Relaxed structures from a DFT study of interstitial As in InAlP2 (P-4m2)

They can include metastable forms and reference structures, such as a clean host or a free molecule. Learned potentials proposed many of the starting structures, and made any amorphous part.

A periodic cell (Al24AsIn24P48, charge -1), relaxed in r2SCAN:
97
Lattice="0 8.0328 11.3876 8.0328 -12.0491 0 8.0328 12.0491 0" pbc="T T T"
In 8.014 -4.021 -0.001
In 3.925 0.04 0.026
In 12.057 0.027 0.009
In 3.947 3.981 0.01
In 12.08 3.98 0.008
As 1.207 2.024 1.034
P 14.935 2.003 1.022
P 8.012 -6.036 1.55
P 3.992 -1.998 1.546
P 12.031 -2.001 1.544
P 8.031 2.01 1.51
P 3.99 6.018 1.533
P 8.011 6.035 1.527
P 12.031 6.018 1.531
P 8.017 -2.013 1.551
P 4.227 2.012 1.609
P 11.843 2.002 1.588
P 8.008 10.062 1.558
Al 5.996 -6.035 2.83
Al 10.026 -6.044 2.835
Al 6.003 -2.003 2.843
Al 6.002 6.026 2.826
Al 10.018 6.032 2.825
Al 5.996 10.057 2.846
Al 10.026 10.072 2.84
Al 10.024 -2.004 2.85
Al 6.141 2.005 2.884
Al 9.926 2.001 2.872
Al 13.788 1.992 2.954
Al 2.327 2.018 3.06
P 6.002 -4.02 4.126
P 10.015 -4.025 4.128
P 6.041 4.034 4.14
P 9.998 4.031 4.125
P 6.004 8.035 4.123
P 10.013 8.046 4.117
P 2.026 -0.024 4.22
P 6.034 -0.012 4.167
P 10.01 -0.009 4.166
P 14.019 -0.021 4.193
P 14.036 4.029 4.154
P 2.025 4.055 4.211
In 8.007 -4.025 5.683
In 4.036 -0.023 5.742
In 8.022 -0.012 5.733
In 12.016 -0.02 5.732
In 12.012 4.034 5.657
In 16.043 3.994 5.699
In 4.047 4.058 5.707
In 8.024 4.061 5.706
In 3.998 8.033 5.676
In 8.01 8.041 5.679
In 12.018 8.032 5.671
In 8.014 12.052 5.719
P 8.002 -6.044 7.216
P 8.007 -2.032 7.248
P 3.981 2.036 7.215
P 8.014 2.04 7.223
P 12.054 2.04 7.202
P 4.04 6.039 7.239
P 11.971 6.014 7.201
P 3.992 10.015 7.25
P 8.01 10.033 7.249
P 12.026 10.011 7.249
P 8.004 6.056 7.258
P 8.013 14.053 7.262
Al 5.997 -2.026 8.535
Al 10.016 -2.021 8.536
Al 5.981 2.05 8.484
Al 10.051 2.052 8.472
Al 2.004 5.997 8.475
Al 10.007 6.042 8.547
Al 13.987 5.981 8.457
Al 5.998 10.036 8.545
Al 10.017 10.037 8.546
Al 5.996 14.049 8.543
Al 10.027 14.05 8.545
Al 6.007 6.057 8.567
P 5.971 0.051 9.725
P 10.054 0.061 9.718
P 13.974 7.955 9.722
P 1.991 4.016 9.822
P 6.006 4.03 9.83
P 10.02 4.028 9.827
P 14.035 4.015 9.821
P 1.988 7.971 9.751
P 10.026 8.037 9.846
P 5.982 12.044 9.835
P 10.045 12.045 9.836
P 5.971 8.051 9.865
In 8.002 0.102 11.268
In 15.984 7.937 11.281
In 3.996 4.024 11.381
In 12.028 4.021 11.38
In 8.004 8.022 11.376
In 8.013 12.062 11.357
In 8.013 16.09 11.377

A periodic cell (Al24AsIn24P48, charge +1), relaxed in r2SCAN:
97
Lattice="0 8.0328 11.3876 8.0328 -12.0491 0 8.0328 12.0491 0" pbc="T T T"
In 8.035 -4.054 0.017
In 4.026 -4.019 0.005
In 12.047 -4.023 -0.001
In 3.956 -0.005 0.047
In 12.027 -0.017 0.055
As 0.854 0.013 1.137
P 8.041 -6.101 1.538
P 8.027 -2.024 1.539
P 8.034 2.008 1.494
P 12.04 2.009 1.543
P 4.019 6.019 1.541
P 12.051 6.014 1.538
P 8.045 6.093 1.517
P 3.993 -2.029 1.574
P 12.035 -2.028 1.567
P 4.002 2.024 1.566
P 8.018 -9.989 1.789
P 8.015 10.01 1.79
Al 6.024 -6.04 2.83
Al 10.05 -6.026 2.844
Al 6.022 -2.014 2.836
Al 6.044 1.997 2.805
Al 10.012 1.996 2.814
Al 6.036 6.028 2.818
Al 10.042 6.013 2.833
Al 10.018 -2.006 2.85
Al 13.971 2.014 2.922
Al 5.937 10.042 2.942
Al 2.062 2.06 2.977
Al 10.09 9.997 2.987
P 6.035 -4.03 4.119
P 10.043 -4.018 4.133
P 6.023 0.002 4.119
P 10.043 0.009 4.128
P 6.08 4.002 4.082
P 10.01 3.993 4.103
P 6.029 8.006 4.149
P 2.022 0.013 4.212
P 14.071 0.014 4.17
P 14.04 4.028 4.159
P 2.053 4.07 4.204
P 10.06 7.966 4.192
In 8.035 -4.029 5.668
In 4.04 0.046 5.7
In 8.027 0.023 5.662
In 12.055 0.061 5.666
In 4.113 3.972 5.654
In 8.037 4.012 5.696
In 12 3.98 5.654
In 4.019 8.009 5.684
In 8.032 8.011 5.708
In 12.079 8.003 5.692
In 8.043 12.046 5.742
In 8.031 16.041 5.678
P 4.094 10.082 7.139
P 8.028 -6.043 7.219
P 8.027 -2.002 7.204
P 8.034 2.002 7.246
P 4.114 5.961 7.169
P 11.982 5.97 7.185
P 11.998 10.06 7.17
P 4.038 2.019 7.271
P 12.04 2.022 7.259
P 8.033 6.008 7.257
P 8.034 10.018 7.252
P 8.032 14.067 7.262
Al 5.955 -1.952 8.412
Al 10.123 -1.926 8.36
Al 2.097 5.917 8.365
Al 13.983 5.932 8.411
Al 6.029 10.037 8.539
Al 10.037 10.037 8.538
Al 6.022 14.061 8.549
Al 10.045 14.061 8.549
Al 6.04 1.998 8.559
Al 10.032 2.001 8.55
Al 6.041 6.02 8.564
Al 10.028 6.008 8.551
P 2.356 8.02 9.402
P 13.773 8.01 9.569
P 6.031 -0.041 9.827
P 10.053 -0.038 9.817
P 2.023 4.041 9.828
P 6.033 4.004 9.848
P 10.038 4.002 9.849
P 14.054 4.034 9.835
P 5.985 8.035 9.845
P 10.058 8.026 9.835
P 6.025 12.049 9.829
P 10.049 12.047 9.83
In 8.063 -4.035 10.164
In 8.046 -0.089 11.366
In 8.02 8.015 11.355
In 4.024 12.043 11.383
In 12.053 12.046 11.375
In 8.036 12.087 11.374
In 8.04 16.162 11.368

A periodic cell (Al24AsIn24P48, charge +3), relaxed in r2SCAN:
97
Lattice="0 8.0328 11.3876 8.0328 -12.0491 0 8.0328 12.0491 0" pbc="T T T"
In 4.044 -0.001 0.004
In 8.038 -0.004 -0.001
In 12.029 -0.002 0.004
P 8.034 -10.014 1.536
P 4.059 -2.019 1.527
P 8.039 -2.01 1.548
P 12.013 -2.019 1.529
P 4.059 2.022 1.522
P 8.035 2.001 1.545
P 12.01 2.019 1.526
P 4.02 6.02 1.547
P 12.052 6.02 1.549
P 8.037 10.019 1.538
P 8.036 -6.036 1.551
P 8.036 6.026 1.555
Al 6.019 -6.011 2.834
Al 10.05 -6.01 2.834
Al 6.045 -2.027 2.848
Al 6.044 2.024 2.846
Al 10.022 2.023 2.849
Al 2.126 2.132 2.84
Al 13.94 2.126 2.846
Al 6.018 6.005 2.836
Al 10.051 6.007 2.837
Al 5.91 9.922 2.848
Al 10.159 9.923 2.845
As 8.031 12.053 2.838
Al 10.025 -2.024 2.853
P 6.033 -4.022 4.138
P 10.043 -4.022 4.138
P 6.025 -0.001 4.11
P 10.047 0 4.116
P 6.039 4.015 4.136
P 10.035 4.016 4.136
P 2.029 0.007 4.15
P 14.04 -0.001 4.162
P 2.023 4.059 4.163
P 14.05 4.057 4.163
P 6.021 7.989 4.161
P 10.053 7.991 4.161
In 8.036 -8.004 5.687
In 8.037 -4.016 5.684
In 8.034 0.003 5.688
In 4.05 4.032 5.687
In 8.036 4.013 5.694
In 12.023 4.035 5.687
In 3.999 8.014 5.693
In 8.037 8 5.694
In 12.075 8.015 5.692
In 4.162 0.001 5.796
In 11.911 0.002 5.806
In 8.036 12.056 5.93
P 8.035 -6.016 7.241
P 8.032 -2.01 7.226
P 4.016 2.031 7.244
P 8.036 2.002 7.232
P 4.034 6.02 7.24
P 8.035 6.011 7.243
P 12.04 6.023 7.24
P 4.033 10.016 7.249
P 12.036 10.018 7.246
P 12.055 2.04 7.25
P 8.035 9.976 7.282
P 8.037 14.133 7.29
Al 6.029 -2.004 8.514
Al 10.036 -2.001 8.51
Al 6.039 2.02 8.535
Al 10.033 2.026 8.533
Al 2.021 6.013 8.501
Al 6.034 6.019 8.54
Al 10.036 6.021 8.539
Al 14.049 6.013 8.504
Al 6.021 10.031 8.572
Al 10.048 10.034 8.571
Al 6.01 14.061 8.558
Al 10.061 14.061 8.559
P 5.996 -0.006 9.813
P 10.08 -0.003 9.805
P 2.051 4.032 9.826
P 6.036 4.014 9.833
P 10.037 4.018 9.834
P 14.028 4.03 9.829
P 2.083 8.031 9.784
P 6.032 8.021 9.84
P 10.043 8.024 9.838
P 13.994 8.026 9.792
P 6.036 12.054 9.829
P 10.039 12.054 9.832
In 8.042 -4.015 11.146
In 8.04 0.142 11.253
In 8.04 15.924 11.267
In 4.049 3.994 11.384
In 8.037 4.023 11.384
In 12.027 3.995 11.383
In 8.037 12.037 11.386
In 4.036 12.071 11.373
In 12.038 12.07 11.377

A periodic cell (Al24AsIn24P48, atomic moments summing to 0.4 μB), relaxed in r2SCAN:
97
Lattice="0 8.0328 11.3876 8.0328 -12.0491 0 8.0328 12.0491 0" pbc="T T T"
In 8.031 -11.998 0.007
In 8.02 -8.031 0.005
In 4.002 0.05 0.01
In 4.021 4.02 0.006
In 8.062 4.011 0.012
In 12.01 4.007 0.005
P 4.014 -1.964 1.538
P 8.022 -2.029 1.535
P 12.047 -2.027 1.533
P 8.015 1.979 1.527
P 12.058 1.977 1.518
P 7.994 6.081 1.48
P 12.078 6.078 1.473
P 8.022 10.088 1.538
P 8.015 -10.013 1.579
P 8.016 -6.028 1.552
P 4.014 2.037 1.578
P 4.02 6.023 1.555
Al 10.04 6.397 2.611
Al 10.038 1.698 2.714
Al 10.032 -6.051 2.838
Al 6.003 -6.001 2.848
Al 10.033 -2.151 2.82
Al 6.018 -1.997 2.838
Al 6.015 10.053 2.839
Al 10.034 10.209 2.821
Al 6.03 2.002 2.862
Al 14.031 2.006 2.865
Al 1.997 2.061 2.857
Al 6.031 6.048 2.851
P 6.012 -4.002 4.14
P 10.032 -0.219 4.122
P 14.044 0.002 4.15
P 6.048 4.025 4.141
P 14.02 4.031 4.143
P 6.026 8.048 4.141
P 10.037 8.265 4.101
P 10.037 -4.093 4.153
P 6.027 0.001 4.151
P 2.005 0.096 4.161
P 2.002 4.033 4.159
P 10.038 2.907 4.645
As 10.017 5.159 4.617
In 8.021 -4.008 5.691
In 4.018 0.013 5.701
In 8.045 -0.001 5.688
In 12.022 0.007 5.682
In 4.022 4.029 5.692
In 16.046 4.027 5.692
In 4.019 8.042 5.693
In 8.049 8.031 5.675
In 12.027 8.039 5.674
In 8.022 12.056 5.699
In 7.872 3.988 5.891
In 12.186 3.991 5.88
P 8.025 -6.014 7.239
P 8.022 -2.007 7.246
P 4.009 2.02 7.249
P 4.01 6.036 7.242
P 4.012 10.05 7.243
P 8.026 10.04 7.236
P 12.04 10.045 7.238
P 8.022 14.065 7.244
P 7.974 1.934 7.348
P 12.091 1.941 7.343
P 7.976 6.08 7.32
P 12.083 6.083 7.311
Al 6.011 -2 8.536
Al 10.033 -2.007 8.536
Al 1.999 6.046 8.528
Al 10.031 10.046 8.531
Al 6.02 10.052 8.536
Al 10.029 14.079 8.532
Al 5.972 1.981 8.603
Al 10.033 1.996 8.57
Al 10.03 6.03 8.55
Al 5.981 6.07 8.581
Al 14.079 6.063 8.568
Al 6.058 14.028 8.598
P 1.999 4.043 9.82
P 6.027 4.037 9.819
P 10.036 4.015 9.834
P 14.041 4.031 9.812
P 2.001 8.047 9.838
P 10.033 8.04 9.831
P 14.075 8.058 9.842
P 10.034 12.061 9.817
P 5.993 -0.024 9.872
P 10.038 -0.013 9.854
P 5.995 8.069 9.852
P 6.046 12.027 9.873
In 4.027 4.084 11.343
In 8.007 16.132 11.345
In 8.02 4.005 11.376
In 12.053 4.003 11.376
In 8.016 8.012 11.365
In 12.056 8.008 11.355

A periodic cell (Al24AsIn24P48, charge +2, atomic moments summing to 0.6 μB), relaxed in r2SCAN:
97
Lattice="0 8.0328 11.3876 8.0328 -12.0491 0 8.0328 12.0491 0" pbc="T T T"
In 4.035 -4.024 0.005
In 8.034 -4.046 0.01
In 12.036 -4.021 0.001
In 4.068 0.002 0.074
In 11.977 -0.004 0.088
As 0.969 0.011 1.213
P 8.034 -6.092 1.537
P 8.024 -2.021 1.538
P 8.027 2.017 1.507
P 4.014 6.026 1.546
P 12.047 6.019 1.544
P 8.037 6.092 1.521
P 4.006 -2.032 1.574
P 12.024 -2.028 1.57
P 4.009 2.038 1.569
P 12.026 2.026 1.561
P 8.008 -10.01 1.716
P 8.004 10.03 1.717
Al 6.02 -6.039 2.833
Al 10.042 -6.021 2.839
Al 6.031 -2.014 2.848
Al 6.045 2.012 2.827
Al 10 2.005 2.835
Al 6.028 6.037 2.822
Al 10.037 6.016 2.83
Al 10.008 -2.005 2.856
Al 13.97 2.003 2.919
Al 5.932 10.06 2.93
Al 2.067 2.086 2.969
Al 10.099 9.985 2.973
P 6.034 -4.029 4.125
P 10.033 -4.018 4.131
P 6.028 0.006 4.124
P 10.031 0.007 4.136
P 6.064 4.02 4.101
P 10.005 4.006 4.112
P 6.034 8.025 4.139
P 2.005 0.017 4.187
P 14.059 0.012 4.179
P 14.05 4.023 4.152
P 2.029 4.078 4.207
P 10.04 7.974 4.187
In 12.005 3.987 5.649
In 8.032 -4.024 5.673
In 4.042 0.044 5.686
In 8.024 0.023 5.679
In 12.035 0.049 5.68
In 4.092 3.991 5.668
In 8.031 4.019 5.699
In 16.051 4.004 5.699
In 4.016 8.023 5.664
In 8.02 8.022 5.716
In 12.071 8.014 5.683
In 8.032 12.055 5.739
P 8.021 -6.022 7.244
P 8.02 -2.01 7.223
P 8.03 2.009 7.246
P 4.096 5.998 7.18
P 11.981 5.983 7.181
P 4.076 10.063 7.162
P 11.992 10.062 7.17
P 4.031 2.02 7.255
P 12.04 2.026 7.25
P 8.029 6.017 7.255
P 8.03 10.032 7.251
P 8.028 14.071 7.264
Al 5.945 -1.94 8.422
Al 10.105 -1.914 8.388
Al 2.084 5.927 8.393
Al 13.969 5.943 8.425
Al 10.033 2.018 8.539
Al 10.024 6.014 8.547
Al 10.031 10.047 8.537
Al 6.029 10.052 8.54
Al 6.014 14.062 8.546
Al 10.046 14.056 8.538
Al 6.033 2.006 8.55
Al 6.039 6.018 8.558
P 2.348 8.033 9.507
P 13.748 8.024 9.615
P 6.014 -0.027 9.829
P 10.066 -0.015 9.814
P 2.038 4.033 9.821
P 6.032 4.008 9.844
P 10.036 4.011 9.843
P 14.041 4.036 9.834
P 6.019 8.04 9.831
P 10.05 8.033 9.829
P 6.026 12.056 9.832
P 10.044 12.053 9.829
In 8.032 -4.041 10.173
In 8.049 -0.04 11.328
In 8.047 16.117 11.33
In 8.033 8.025 11.371
In 4.031 12.059 11.384
In 8.036 12.084 11.376
In 12.04 12.054 11.381

A periodic cell (Al12AsIn12P24, charge -1), relaxed in r2SCAN with forces of up to 0.30 eV/Å left:
49
Lattice="-4.0164 -8.0328 -5.6938 4.0164 -8.0328 5.6938 -8.0328 4.0164 5.6938" pbc="T T T"
In -4.044 -8.016 -5.649
Al -6.009 -6.016 -2.878
Al -2.043 -5.996 -2.886
Al -2.149 -9.955 -2.755
P -5.273 -8.27 -2.339
P -2.072 -4.003 -1.588
P -2.026 -12.007 -1.524
P -2.019 -7.939 -1.491
As -6.335 -7.005 -0.637
In -4.105 -4.064 -0.066
In -8.031 -4.075 -0.042
In -3.99 -12.034 0.065
In -3.987 -7.983 0.096
P 0.008 -2.096 1.448
P 0.003 -13.951 1.478
P -0.007 -9.959 1.532
P -4.097 -2.079 1.505
P -8.069 -2.037 1.511
P -4.032 -10.007 1.576
P 0.001 -5.996 1.568
P -3.951 -5.945 1.636
P -8.183 -5.945 1.709
Al -2.061 -2.225 2.696
Al -2.001 -9.92 2.848
Al -6.041 -6.017 2.802
Al -6.067 -2.057 2.802
Al -6.04 -10.042 2.863
Al 1.974 -10.01 2.856
Al -1.975 -5.97 2.911
Al 1.967 -6.013 2.911
P -2.042 -11.932 4.038
P -6.062 -12.061 4.143
P -6.014 -8.011 4.102
P -6.005 -4.022 4.131
P -6.088 -0.055 4.08
P -2.001 -7.97 4.171
P 1.972 -8.024 4.183
P -1.98 -4.025 4.215
In -8.084 -0.051 5.61
In -4.028 -8.038 5.691
In -8.002 -7.937 5.66
In -8.001 -3.953 5.669
In -4.025 -4.036 5.699
In -0.012 -8.047 5.751
In -4.396 -0.022 5.936
P -4.047 -6.034 7.258
P -0.018 -6.035 7.279
P -4.069 -2.072 7.319
Al -2.03 -6.03 8.549

A periodic cell (Al24AsIn24P48, charge -1), relaxed in r2SCAN with forces of up to 0.11 eV/Å left:
97
Lattice="0 8.0328 11.3876 8.0328 -12.0491 0 8.0328 12.0491 0" pbc="T T T"
In 12.023 -4.02 0.001
In 8.007 0.005 0.007
In 12.022 0 0.019
In 11.996 4.009 0.014
In 4.088 4.056 0.096
In 7.667 -8.067 0.263
P 3.995 -1.99 1.537
P 8.022 -2.016 1.534
P 3.995 1.993 1.548
P 8.05 6.022 1.544
P 12.01 6.031 1.544
P 7.97 -10.132 1.622
P 12.028 -2.008 1.564
P 8.02 2.015 1.553
P 12.014 2.004 1.573
P 8.019 10.033 1.554
P 7.918 -5.935 1.678
P 4.104 6.098 1.656
Al 10.03 -6.032 2.817
Al 6.01 -1.983 2.827
Al 6.012 2.013 2.85
Al 10.026 10.044 2.848
Al 6.008 10.054 2.849
Al 5.935 -5.96 2.898
Al 10.015 -2.004 2.856
Al 1.991 2.008 2.85
Al 10.01 2.011 2.879
Al 13.999 1.975 2.899
Al 10.023 6.031 2.861
Al 6.089 6.053 2.889
P 5.944 -3.963 4.147
P 10.018 -4.035 4.117
P 1.994 0 4.147
P 6.026 0.01 4.143
P 2.004 4.013 4.127
P 14.055 4.036 4.11
P 6.092 8.05 4.131
P 10.029 -0.004 4.166
P 14.007 -0.017 4.182
P 6.043 4.017 4.153
P 10.028 4.03 4.16
P 10.016 8.045 4.15
In 7.981 -4.066 5.628
In 4.047 7.954 5.587
In 4.013 0.009 5.684
In 8.028 -0.021 5.724
In 4.019 4.002 5.68
In 8.036 3.999 5.735
In 16.051 4.008 5.67
In 12.073 4.073 5.671
In 8.033 8.071 5.737
In 12.008 8.089 5.712
In 8.009 12.045 5.692
In 12.01 -0.013 5.768
P 4.036 9.905 7.135
P 8.011 -6.041 7.225
P 7.928 -2.092 7.186
P 4.021 2.004 7.243
P 12.085 2.091 7.195
P 4.005 6.002 7.226
P 8.025 6.041 7.248
P 12.037 6.076 7.227
P 8.033 14.059 7.229
P 8.039 1.982 7.277
P 7.996 10.07 7.28
P 11.999 10.075 7.261
Al 9.977 -2.264 8.352
Al 5.971 -2.041 8.539
Al 10.082 2 8.525
Al 1.989 5.965 8.518
Al 6.009 6.022 8.535
Al 14.035 6.018 8.528
Al 10.043 6.12 8.542
Al 5.951 10.055 8.545
Al 6.021 14.075 8.529
Al 10.035 14.06 8.525
Al 6.027 2.006 8.555
Al 10.002 10.088 8.556
P 10.774 -0.287 9.026
P 5.948 -0.03 9.82
P 2.001 3.99 9.838
P 6.029 4.014 9.839
P 14.045 4.023 9.837
P 10.067 4.13 9.773
P 1.966 7.937 9.826
P 6.007 8.036 9.829
P 14.021 8.016 9.839
P 10.024 12.077 9.834
P 10.023 8.101 9.851
P 6.032 12.077 9.851
As 9.778 0.949 10.741
In 4.016 4.026 11.384
In 8.078 3.99 11.352
In 3.989 8.042 11.353
In 16.03 8.005 11.375
In 8.028 12.055 11.381
In 8.017 16.062 11.386

A periodic cell (Al24AsIn24P48, charge -1), relaxed in r2SCAN:
97
Lattice="0 8.0328 11.3876 8.0328 -12.0491 0 8.0328 12.0491 0" pbc="T T T"
In 12.064 -4.045 0.038
In 12.055 0.034 0.045
In 16.033 0.041 0.012
In 4.03 3.991 0.04
In 8.002 3.995 0.07
P 8.059 1.837 1.418
P 8.04 -6.043 1.548
P 3.994 -2.051 1.526
P 8.024 -2.053 1.527
P 12.043 -2.001 1.548
P 3.896 1.893 1.464
P 12.047 6.008 1.54
P 8.051 6.092 1.524
P 8.026 10.08 1.532
P 7.988 -10.018 1.561
P 12.011 2.032 1.593
P 4.029 5.995 1.591
Al 5.932 1.626 2.616
Al 6.022 -6.047 2.83
Al 6.007 -2.117 2.816
Al 10.028 -2.022 2.836
Al 1.96 1.962 2.842
Al 10.034 6.029 2.84
Al 10.022 10.02 2.835
Al 6.026 10.14 2.84
Al 10.046 -6.035 2.857
Al 9.957 2.014 2.854
Al 14.023 2.044 2.859
Al 6.044 6.062 2.887
As 6.803 3.648 3.295
P 6.024 -4.075 4.144
P 10.046 -4.026 4.146
P 5.984 -0.165 4.133
P 1.974 -0.03 4.145
P 10.024 -0.01 4.131
P 1.977 3.979 4.121
P 14.061 4.027 4.14
P 6.047 8.174 4.101
P 14.039 0.061 4.156
P 10.045 4.037 4.17
P 10.032 8.027 4.151
P 5.841 4.958 4.976
In 8.036 -4.015 5.691
In 3.986 -0.035 5.679
In 8.008 0.012 5.653
In 12.023 0.002 5.701
In 12.057 4.015 5.68
In 16.048 4.002 5.697
In 4.058 8.008 5.667
In 8.01 8.024 5.701
In 12.042 8.02 5.693
In 8.006 12.044 5.713
In 8.095 4.081 5.819
In 3.78 4.021 5.886
P 8 -6.03 7.23
P 8.016 -1.992 7.225
P 8.016 1.994 7.241
P 12.043 2.011 7.246
P 12.072 6.011 7.237
P 4.006 10.031 7.231
P 12.038 10.027 7.246
P 3.981 1.943 7.275
P 8.015 10.037 7.26
P 8.01 14.051 7.26
P 3.922 6.105 7.358
P 8.121 6.105 7.366
Al 6.015 -2.016 8.537
Al 10.027 -1.988 8.521
Al 6.012 1.995 8.539
Al 10.036 2.003 8.543
Al 6.015 6.014 8.517
Al 6 10.04 8.549
Al 10.029 10.051 8.543
Al 10.117 6.041 8.585
Al 14.047 6.022 8.552
Al 1.929 6.068 8.571
Al 10.007 14.03 8.567
Al 6.003 14.054 8.566
P 6.013 -0.011 9.836
P 10.054 0.002 9.842
P 2.009 4.027 9.8
P 6.026 4.001 9.818
P 10.068 4.005 9.847
P 5.996 8.008 9.811
P 10.119 8.042 9.82
P 14.037 8.037 9.844
P 1.924 8.065 9.818
P 14.055 4.021 9.851
P 6.021 12.041 9.858
P 10.002 12.039 9.863
In 3.95 7.948 11.304
In 8.069 7.92 11.261
In 8.035 0 11.372
In 4.005 3.982 11.358
In 8.043 3.982 11.367
In 12.029 12.033 11.385
In 8.063 16.101 11.371

A periodic cell (Al12AsIn12P24, charge -1), relaxed in r2SCAN with forces of up to 0.19 eV/Å left:
49
Lattice="-4.0164 -8.0328 -5.6938 4.0164 -8.0328 5.6938 -8.0328 4.0164 5.6938" pbc="T T T"
P -4.323 -5.244 -3.216
Al -2.064 -5.976 -2.774
Al -6.304 -6.092 -2.633
P -2.059 -12.088 -1.627
P -2.014 -8.047 -1.581
P -6.086 -8.165 -1.504
P -1.943 -3.961 -1.502
P -6.237 -3.991 -1.406
In -4.05 -4.03 -0.105
In -4.02 -8.069 -0.04
In -8.215 -3.934 0.135
P -4.032 -10.098 1.504
P -0.049 -10.136 1.457
P -0.01 -6.064 1.506
P -3.978 -6.022 1.453
P -3.994 -2.063 1.528
P -8.043 -6.032 1.562
P -0.009 -2.042 1.563
P -7.99 -1.96 1.676
Al -5.96 -5.986 2.743
Al -2.041 -10.164 2.819
Al -6.03 -10.096 2.817
Al -2.011 -6.083 2.804
Al 1.974 -6.074 2.806
Al -10.048 -6.023 2.831
Al -2.024 -2.086 2.837
Al -5.957 -2.019 2.856
P -6.015 -12.17 4.022
P 1.888 -8.116 4.015
P -5.929 -7.991 3.958
P -2.029 -8.11 4.074
P -2.008 -4.093 4.122
P -6.008 -4.04 4.119
P -5.992 -0.027 4.158
In -7.988 -7.982 5.428
In -0.042 -8.125 5.649
In -4.031 -8.111 5.659
In -8.036 -4.059 5.671
In -4.014 -4.068 5.676
In 0.004 -4.081 5.686
In -7.995 -0.013 5.71
In -4.036 -0.038 5.754
As -7.198 -10.24 6.392
P -4.045 -6.083 7.197
P -0.05 -6.122 7.183
P -4.041 -2.07 7.253
Al -6.077 -6.106 8.445
Al -2.024 -6.123 8.464
In -4.123 -4.324 11.135

A periodic cell (Al12AsIn12P24, charge +1), relaxed in r2SCAN with forces of up to 0.10 eV/Å left:
49
Lattice="-4.0164 -8.0328 -5.6938 4.0164 -8.0328 5.6938 -8.0328 4.0164 5.6938" pbc="T T T"
Al -6.033 -6.099 -2.89
Al -2.108 -10.046 -2.848
P -2.05 -12.053 -1.553
P -2.047 -8.025 -1.576
P -6.068 -4.16 -1.586
P -2.024 -4.029 -1.589
P -6.055 -8.016 -1.528
In -4.053 -3.901 -0.111
In -4.015 -8.05 -0.005
In -8.056 -3.986 -0.013
In -0.056 -4.004 -0.004
P 0.255 -6.112 1.418
P -4.308 -5.915 1.382
P -0.015 -14.092 1.512
P -3.997 -10.071 1.512
P 0.03 -10.109 1.488
P -8.183 -5.981 1.537
P -8.07 -1.961 1.501
P -0.073 -2.015 1.543
P -4.05 -2.047 1.599
Al -1.972 -10.31 2.742
Al -5.973 -10.034 2.837
Al -6.196 -6 2.8
Al -10.063 -2.016 2.802
Al -6.102 -1.983 2.83
Al -2.059 -1.915 2.825
Al -1.325 -6.864 2.856
As -3.223 -5.668 3.436
P -6.011 -12.049 4.095
P 2.048 -8.063 4.113
P -6.016 -8.015 4.084
P -6.042 -3.998 4.093
P -6.072 0.006 4.137
P -2.152 -3.764 4.237
P -1.856 -8.573 4.278
In -8.019 -8.095 5.632
In -3.989 -7.964 5.608
In -8.029 -4.128 5.581
In -0.037 -4.069 5.67
In -4.068 0.058 5.684
In -7.989 3.989 5.662
In 0.14 -8.12 5.767
In -4.155 -3.86 5.822
P -0.024 -6.069 7.212
P -4.002 -5.987 7.207
P -3.971 -1.884 7.306
Al -6.001 -6.05 8.495
Al -2.02 -6.032 8.524
Al -5.922 -2.007 8.582

A periodic cell (Al12AsIn12P24, charge +1), relaxed in r2SCAN:
49
Lattice="-4.0164 -8.0328 -5.6938 4.0164 -8.0328 5.6938 -8.0328 4.0164 5.6938" pbc="T T T"
Al -6.342 -5.949 -2.911
As -3.577 -5.912 -2.532
P -2.076 -12.075 -1.651
P -6.034 -7.98 -1.635
P -2.004 -4.102 -1.604
P -6.104 -3.967 -1.594
P -1.783 -8.31 -1.382
In -3.985 -7.998 -0.075
In -8.066 -4.05 -0.039
In -4.078 -3.982 -0.013
P -0.609 -13.92 1.157
P -7.801 -2.018 1.447
P -4.064 -10.016 1.485
P -8.004 -6.039 1.51
P -4.008 -6.007 1.494
P -3.949 -1.965 1.499
P 0.021 -1.946 1.518
P -0.032 -10.108 1.617
P -0.003 -6.042 1.554
Al 1.969 -10.096 2.826
Al -6.047 -10.031 2.802
Al -2.102 -10.01 2.815
Al -10.005 -6.084 2.777
Al -5.996 -6.015 2.803
Al -2.026 -6.006 2.814
Al -5.891 -2.006 2.832
Al -1.984 -1.973 2.802
Al -9.344 -2.347 3.085
P -6.067 -12.015 4.125
P 1.935 -8.079 4.089
P -6.024 -8.022 4.1
P -2.058 -8.008 4.096
P -5.976 -4.017 4.115
P -2.007 -3.987 4.072
P -6.03 0.004 4.116
In -8.089 -7.838 5.509
In 3.953 -8.031 5.609
In -0.028 -3.994 5.648
In -4.038 -7.988 5.672
In -0.06 -8.001 5.651
In -3.97 -4.008 5.66
In -7.957 -0.017 5.747
In -4 -0.01 5.66
In -7.84 -4.097 5.831
P -4.106 -6.006 7.22
P -0.253 -5.995 7.183
P -4.029 -2.011 7.211
Al -2.154 -6.006 8.542
Al -6.024 -2.051 8.511
